Computed values

With DFT (r2SCAN), we obtain for Fe$_{4}$ZnGa (space group C2/m) a density of 8.15 g/cm³, an energy above competing phases of 29 meV/atom, a cohesive energy of 3.89 eV/atom and a states at Fermi level of 0.33 per eV per atom. Calculations on Ba$_{4}$O(O$_{2}$)$_{3}$ (space group I4/mmm) with DFT (r2SCAN) yield a density of 5.64 g/cm³, an energy above competing phases of 14 meV/atom and a cohesive energy of 4.74 eV/atom. With r2SCAN+U, we obtain for Ga$_{5}$Cr$_{7}$O$_{17}$ (space group Cmcm) a density of 4.72 g/cm³ and an energy above competing phases of 61 meV/atom. Calculations on TiPd$_{5}$In$_{4}$ (space group Cmmm) with DFT (r2SCAN) yield a density of 10.09 g/cm³, an energy above competing phases of 40 meV/atom, a cohesive energy of 4.03 eV/atom and a states at Fermi level of 0.50 per eV per atom. Calculations on monoclinic zinc metasilicate pyroxene with DFT (r2SCAN) yield a density of 4.24 g/cm³, an energy above competing phases of 28 meV/atom and a cohesive energy of 5.40 eV/atom. Experiment gives ZnSiO3 (amorphous) a density of 3.86 g/cm³ (glass). With DFT (r2SCAN), we obtain for RbIrO$_{3}$ (space group P6$_{3}$/mmc) a density of 6.54 g/cm³, an energy above competing phases of 11 meV/atom and a cohesive energy of 4.44 eV/atom. With DFT (r2SCAN), we obtain for Ca$_{14}$Ac$_{7}$P$_{6}$NI$_{28}$ (space group P3) a density of 4.40 g/cm³, an energy above competing phases of 45 meV/atom and a cohesive energy of 3.82 eV/atom. With DFT (r2SCAN), we obtain for Zr$_{3}$Zn$_{17}$ (space group Im-3) a density of 7.28 g/cm³, an energy above competing phases of 33 meV/atom, a cohesive energy of 2.31 eV/atom and a states at Fermi level of 0.29 per eV per atom. With r2SCAN+rVV10, we obtain for 1T-HfSe2 (space group P-3m1) a density of 7.38 g/cm³, an energy above competing phases of -212 meV/atom and a cohesive energy of 5.58 eV/atom. Measurements on it find a density of 7.46 g/cm³. With DFT (r2SCAN), we obtain for MgRu$_{30}$Zn$_{4}$Si (space group P-1) a density of 11.37 g/cm³, an energy above competing phases of 57 meV/atom, a cohesive energy of 5.61 eV/atom and a states at Fermi level of 0.73 per eV per atom. Calculations on Cd(OH)F (space group P212121) with DFT (r2SCAN) yield a density of 5.37 g/cm³, an energy above competing phases of -37 meV/atom and a cohesive energy of 3.48 eV/atom. With DFT (r2SCAN), we obtain for half-Heusler TiCoAs a density of 7.00 g/cm³, an energy above competing phases of -153 meV/atom and a cohesive energy of 4.95 eV/atom. With r2SCAN+rVV10, we obtain for Ba$_{2}$Ga$_{2}$Se$_{5}$ (space group Pbca) a density of 5.20 g/cm³, an energy above competing phases of -3 meV/atom and a cohesive energy of 4.20 eV/atom. With DFT (PBEsol), we obtain for WAs2 (space group C2/m) a density of 11.07 g/cm³, an energy above competing phases of -20 meV/atom and a states at Fermi level of 0.38 per eV per atom. With DFT (r2SCAN), we obtain for HfSn$_{2}$O$_{4}$ (space group P4$_{2}$/mbc) a density of 6.62 g/cm³, an energy above competing phases of 74 meV/atom and a cohesive energy of 5.81 eV/atom. With DFT (r2SCAN), we obtain for ScMn$_{31}$Si$_{8}$B$_{12}$ (space group Pm) a density of 6.10 g/cm³, an energy above competing phases of 78 meV/atom, a cohesive energy of 4.47 eV/atom and a states at Fermi level of 0.40 per eV per atom. Calculations on ordered Mg$_{0.25}$Cd$_{0.75}$S (space group P-43m) with r2SCAN+rVV10 yield a density of 4.18 g/cm³, an energy above competing phases of 17 meV/atom and a cohesive energy of 3.25 eV/atom. Calculations on Bi2Mg5NiO9 (space group Aem2) with r2SCAN+U yield a density of 6.27 g/cm³ and an energy above competing phases of 54 meV/atom. Calculations on NaMg$_{2}$Hf$_{2}$Ta (space group P-6m2) with DFT (r2SCAN) yield a density of 7.42 g/cm³, an energy above competing phases of 170 meV/atom, a cohesive energy of 4.03 eV/atom and a states at Fermi level of 0.60 per eV per atom. Calculations on Y$_{2}$Co$_{3}$NiSi$_{4}$ (space group P-4m2) with DFT (r2SCAN) yield a density of 5.99 g/cm³, an energy above competing phases of -3 meV/atom, a cohesive energy of 5.36 eV/atom and a states at Fermi level of 0.39 per eV per atom. With r2SCAN+rVV10, we obtain for Mg8Hg23TcSe32 (space group P-42m) a density of 6.84 g/cm³, an energy above competing phases of 75 meV/atom, a cohesive energy of 2.44 eV/atom and a states at Fermi level of 0.01 per eV per atom. Calculations on GaS (space group P-62c) with r2SCAN+rVV10 yield a density of 3.79 g/cm³, an energy above competing phases of 8 meV/atom and a cohesive energy of 3.82 eV/atom. As measured, GaS (hexagonal, P63/mmc) has a density of 3.75 g/cm³. Calculations on Sr3Nd8Ni8Sb8Te3 (space group Imm2) with r2SCAN+rVV10 yield a density of 7.12 g/cm³ and an energy above competing phases of 54 meV/atom. With DFT (r2SCAN), we obtain for TiMoN$_{2}$ (space group R-3m) a density of 7.32 g/cm³, an energy above competing phases of 159 meV/atom, a cohesive energy of 6.06 eV/atom and a states at Fermi level of 0.50 per eV per atom.